Task: estimate the WC result for Ca2TiSnO6 (space group P4/mmm).
Answer: calculated smallest direct gap 2.455 eV